First-principles data

Ce3Ga3Ge2O10S3 (P-62c) by DFT-LDA → magnetic moment 0.14 Bohr magnetons per atom
C14 Laves phase TaFe2 by vdW-DF3-opt2 → magnetic moment 0.14 Bohr magnetons per atom
lacunar spinel GaNb4S8 by MS2 → magnetic moment 0.00 Bohr magnetons per atom
δ-molybdenum mononitride (P6_3mc) by SCAN → magnetic moment 0.00 Bohr magnetons per atom
Ce15B8N25 (R-3c) by r2SCAN+D4 → magnetic moment 0.19 Bohr magnetons per atom
half-Heusler MnNiSb by B3LYP → magnetic moment 1.36 Bohr magnetons per atom [experiment: saturation moment per atom 1.3 μB (C1b)]
Y3Fe5O12 (YIG) (Ia-3d) by HSE06 hybrid DFT → magnetic moment 0.25 Bohr magnetons per atom [experiment: saturation moment per atom 0.251 μB (garnet)]
KEuGeS4 (P2_1) by vdW-DF-cx → magnetic moment 0.87 Bohr magnetons per atom
cementite (iron carbide) (Pnma) by LAK → magnetic moment 2.01 Bohr magnetons per atom [experiment: saturation moment per atom 1.2 μB (cementite, 291 K, average per Fe atom at 18 C)]
Eu3S4 (europium(II,III) sulfide) (I-43d) by revPBE+D3 → magnetic moment 2.71 Bohr magnetons per atom
B2 YRh (Pm-3m) by SCAN → magnetic moment 0.00 Bohr magnetons per atom
VCl3 (vanadium(III) chloride) (R-3) by B3LYP → magnetic moment 0.50 Bohr magnetons per atom